Crystal  Symmetry  Functional  Elastic stiffness constant C44 [GPa]  Voigt-Reuss-Hill Poisson ratio ν_VRH  Polycrystalline longitudinal sound velocity [km/s]  Transverse sound velocity vt of the polycrystalline aggregate [km/s]  Debye temperature (elastic) [K]
ScTaFeCo  P4mm  PET-OMat-S (machine-learned potential)  65.45  0.289  4.985  2.715  366.6